DFT results

When SrNiGe₃ (I4mm) is calculated with r2SCAN, the L* is 79, the CIELAB a* (+ red, − green) is -2, the CIELAB yellow-blue coordinate b* is 1 and the C* (CIELAB color) is 2.
We ran r2SCAN on Pd₉PtZn₂ (P4/mmm) and found that its L* is 86, its CIELAB a* (+ red, − green) is 2, its CIELAB yellow-blue coordinate b* is 5 and its C* (CIELAB color) is 6.
We ran r2SCAN on Ag₁₅AuIn₄ (P4/mmm) and found that its L* is 94, its CIELAB a* (+ red, − green) is -1, its CIELAB yellow-blue coordinate b* is 9 and its C* (CIELAB color) is 9.
We ran r2SCAN on LaRuAl₅ (P4/mmm) and found that its L* is 74, its CIELAB a* (+ red, − green) is 1, its CIELAB yellow-blue coordinate b* is -2 and its C* (CIELAB color) is 3.
When YNi₂Zn (P6₃/mmc) is calculated with r2SCAN, the L* is 81, the CIELAB a* (+ red, − green) is -3, the CIELAB yellow-blue coordinate b* is 4 and the C* (CIELAB color) is 5.
We ran r2SCAN on Mg2InAl (Pmmm) and found that its L* is 93, its CIELAB a* (+ red, − green) is 0.00, its CIELAB yellow-blue coordinate b* is -2 and its C* (CIELAB color) is 2.
We ran r2SCAN on BaLa2Ru (R3m) and found that its L* is 77, its CIELAB a* (+ red, − green) is 0.00, its CIELAB yellow-blue coordinate b* is 0.00 and its C* (CIELAB color) is 0.00.
When La₂Ag₆Zn₃ (P6̄2m) is calculated with r2SCAN, the L* is 83, the CIELAB a* (+ red, − green) is 2, the CIELAB yellow-blue coordinate b* is 6 and the C* (CIELAB color) is 6.